Simulation summary

Formula & Space group & Functional & Result \\
\hline
B20 SnRh & - & PBEsol + spin-orbit coupling & plasma frequency 1.8 eV; rms Fermi velocity 0.29 ×10⁶ m/s; total density of states at EF (spin up + spin down) 0.24 per eV per atom; λep 0.14; electron–phonon transport coupling constant λtr 0.14; λtr-weighted median phonon energy 14 meV \\
InCu2Tm2 & P4/mbm & r2SCAN & plasma frequency 4.1 eV; rms Fermi velocity 0.40 ×10⁶ m/s; total density of states at EF (spin up + spin down) 0.82 per eV per atom; λep 0.56; electron–phonon transport coupling constant λtr 0.62; λtr-weighted median phonon energy 11 meV \\
Ni4YB & P6/mmm & r2SCAN & plasma frequency 3.6 eV; rms Fermi velocity 0.41 ×10⁶ m/s; total density of states at EF (spin up + spin down) 0.36 per eV per atom; λep 0.23; electron–phonon transport coupling constant λtr 0.22; λtr-weighted median phonon energy 17 meV \\
InBi4Se7 & P-3m1 & PBEsol + spin-orbit coupling & plasma frequency along the a axis 2.1 eV; plasma frequency ωp along c 1.4 eV \\
PdMg3 & P63cm & r2SCAN & plasma frequency 5.4 eV; rms Fermi velocity 0.72 ×10⁶ m/s; total density of states at EF (spin up + spin down) 0.42 per eV per atom; λep 0.35; electron–phonon transport coupling constant λtr 0.34; λtr-weighted median phonon energy 12 meV \\
AgCu4Ho & F-43m & r2SCAN & plasma frequency 3.5 eV; rms Fermi velocity 0.34 ×10⁶ m/s; ħω_ln 15 meV; coupling-weighted RMS phonon energy 17 meV; electron-phonon coupling constant λ times mean square phonon energy 92 meV²; phonon energy at 50% of the integrated e-ph coupling strength λ 15 meV \\
InAuTi4N2 & P-6m2 & r2SCAN & plasma frequency 3.3 eV; rms Fermi velocity 0.33 ×10⁶ m/s; total density of states at EF (spin up + spin down) 0.53 per eV per atom; λep 0.38; electron–phonon transport coupling constant λtr 0.39; λtr-weighted median phonon energy 29 meV \\
Pd2HoGe2 & I4/mmm & r2SCAN & plasma frequency 5.5 eV; rms Fermi velocity 0.69 ×10⁶ m/s; ħω_ln 10 meV; coupling-weighted RMS phonon energy 14 meV; electron-phonon coupling constant λ times mean square phonon energy 100 meV²; phonon energy at 50% of the integrated e-ph coupling strength λ 9.5 meV \\
Co2CuS4 & Fd-3m & r2SCAN & plasma frequency 2.6 eV; rms Fermi velocity 0.24 ×10⁶ m/s; ħω_ln 22 meV; coupling-weighted RMS phonon energy 28 meV; electron-phonon coupling constant λ times mean square phonon energy 430 meV²; phonon energy at 50% of the integrated e-ph coupling strength λ 24 meV \\
CoTh & Cmcm & PBEsol + spin-orbit coupling & plasma frequency 5.0 eV; rms Fermi velocity 0.52 ×10⁶ m/s; total density of states at EF (spin up + spin down) 0.69 per eV per atom; λep 0.41; electron–phonon transport coupling constant λtr 0.40; λtr-weighted median phonon energy 11 meV \\
PbCuDy & P63mc & r2SCAN & plasma frequency 2.0 eV; rms Fermi velocity 0.54 ×10⁶ m/s; total density of states at EF (spin up + spin down) 0.12 per eV per atom; λep 0.08; electron–phonon transport coupling constant λtr 0.09; λtr-weighted median phonon energy 12 meV \\
Ga3PdSr & Cmcm & r2SCAN & plasma frequency 4.1 eV; rms Fermi velocity 0.69 ×10⁶ m/s; ħω_ln 13 meV; coupling-weighted RMS phonon energy 16 meV; electron-phonon coupling constant λ times mean square phonon energy 79 meV²; phonon energy at 50% of the integrated e-ph coupling strength λ 14 meV \\
ZrMoP & P-62m & r2SCAN & plasma frequency 2.4 eV; rms Fermi velocity 0.31 ×10⁶ m/s; ħω_ln 24 meV; coupling-weighted RMS phonon energy 27 meV; electron-phonon coupling constant λ times mean square phonon energy 210 meV²; phonon energy at 50% of the integrated e-ph coupling strength λ 24 meV \\
Mg4Rh7P6 & Im-3m & r2SCAN & plasma frequency 2.4 eV; rms Fermi velocity 0.32 ×10⁶ m/s; total density of states at EF (spin up + spin down) 0.30 per eV per atom; λep 0.36; electron–phonon transport coupling constant λtr 0.38; λtr-weighted median phonon energy 22 meV \\
CuMg4La & P-62m & r2SCAN & plasma frequency 3.4 eV; rms Fermi velocity 0.41 ×10⁶ m/s; total density of states at EF (spin up + spin down) 0.62 per eV per atom; λep 0.35; electron–phonon transport coupling constant λtr 0.37; λtr-weighted median phonon energy 12 meV \\
WTa & Cmmm & r2SCAN & plasma frequency along the a axis 7.8 eV; ħω_p,b 7.9 eV; plasma frequency ωp along c 7.7 eV \\
AuPt4Y & F-43m & PBEsol + spin-orbit coupling & plasma frequency 4.4 eV; rms Fermi velocity 0.46 ×10⁶ m/s; ħω_ln 6.3 meV; coupling-weighted RMS phonon energy 9.8 meV; electron-phonon coupling constant λ times mean square phonon energy 69 meV²; phonon energy at 50% of the integrated e-ph coupling strength λ 5.8 meV \\
CrP2 & C2/m & r2SCAN & plasma frequency 2.2 eV; rms Fermi velocity 0.34 ×10⁶ m/s; ħω_ln 33 meV; coupling-weighted RMS phonon energy 37 meV; electron-phonon coupling constant λ times mean square phonon energy 290 meV²; phonon energy at 50% of the integrated e-ph coupling strength λ 33 meV \\
CdHo2Ge2 & P4/mbm & r2SCAN & plasma frequency along the a axis 2.8 eV; plasma frequency ωp along c 3.5 eV \\
Zr3P & P42/n & PBEsol & plasma frequency 1.7 eV; rms Fermi velocity 0.16 ×10⁶ m/s; ħω_ln 18 meV; coupling-weighted RMS phonon energy 21 meV; electron-phonon coupling constant λ times mean square phonon energy 200 meV²; phonon energy at 50% of the integrated e-ph coupling strength λ 18 meV \\
SnAg3 & I4/mmm & PBEsol + spin-orbit coupling & plasma frequency 6.9 eV; rms Fermi velocity 1.00 ×10⁶ m/s; ħω_ln 9.0 meV; coupling-weighted RMS phonon energy 11 meV; electron-phonon coupling constant λ times mean square phonon energy 42 meV²; phonon energy at 50% of the integrated e-ph coupling strength λ 9.4 meV \\
YRh2Ge2 & I4/mmm & r2SCAN & plasma frequency along the a axis 3.4 eV; plasma frequency ωp along c 5.2 eV \\
Hf3B4 & Immm & r2SCAN & plasma frequency along the a axis 5.7 eV; ħω_p,b 3.8 eV; plasma frequency ωp along c 3.3 eV \\
WN & Cm & PBEsol + spin-orbit coupling & plasma frequency 2.2 eV; rms Fermi velocity 0.43 ×10⁶ m/s; ħω_ln 29 meV; coupling-weighted RMS phonon energy 46 meV; electron-phonon coupling constant λ times mean square phonon energy 300 meV²; phonon energy at 50% of the integrated e-ph coupling strength λ 24 meV \\